Task: estimate the r²SCAN result for ordered MoSe1.5Te0.5 (P3m1, #156) (biaxial ε_∥ = -0.5%, (0001) plane).
Answer: effective mass of electrons 0.51 m0

Task: estimate the GGA-PBEsol result for Al3Sc2YN6 (C2/m, #12) (biaxial ε_∥ = -2%, (001) plane).
Answer: effective mass of electrons 0.33 m0

Q: What does r²SCAN give for SnSi2Ge3 (Cm, #8) (Cm ordering, 44% unlike pairs) (remark: doubtful: the gap is so narrow that the bands may be inverted)?
A: The effective mass of electrons is 0.08 m0.

Task: estimate the GGA-PBEsol result for Ti3SiC4 (P-43m, #215).
Answer: effective mass of electrons 0.76 m0

Task: estimate the revPBE+D3(BJ) result for ordered Ga0.4Al0.6As (I-4m2, #119) (biaxial ε_∥ = -0.8%, (001) plane).
Answer: effective mass of electrons 0.12 m0

Task: estimate the GGA-PBE result for HgMg2Ba3B3O9F3 (R3, #146).
Answer: effective mass of electrons 0.79 m0

Task: estimate the GGA-PBEsol result for a nanosheet of In8Te2Se5S (in-plane uniaxial ε = -3%, ⊥ shortest lattice translation).
Answer: effective mass of electrons 0.18 m0

Task: estimate the GGA-PBEsol result for NaLiS2 (P-3m1).
Answer: effective mass of electrons 0.50 m0

Q: What does GGA-PBE give for Ge2ZrTiO6 (I4mm, #107)?
A: The effective mass of electrons is 0.43 m0.

Task: estimate the GGA-PBE result for ZnMg5O6 (Cmmm, #65).
Answer: effective mass of electrons 0.32 m0

Q: What does r²SCAN give for rock-salt PbSe (Fm-3m) (+1.6% biaxial strain in the (001) plane, other dimensions held)?
A: The effective mass of electrons is 0.16 m0.
In the lab, unstrained PbSe (Fm-3m) shows an electron mass of 0.07 m_e (300 K).

Task: estimate the GGA-PBE result for GaAlP2 (R3m) (+2% biaxial strain in the (11-20) plane) (remark: doubtful).
Answer: effective mass of electrons 0.40 m0

Q: What does GGA-PBE give for AlGaSc2O6 (Cm, #8)?
A: The effective mass of electrons is 0.53 m0.

Q: What does LDA give for Al2ScBiO6 (I-42m, #121) (at p = 4 GPa)?
A: The effective mass of electrons is 0.28 m0.

Task: estimate the mBJ result for AlGe2TaO6 (Fm-3m, #225).
Answer: effective mass of electrons 0.34 m0

Task: estimate the GGA-PBE result for GeHf5N8 (I-4).
Answer: effective mass of electrons 0.68 m0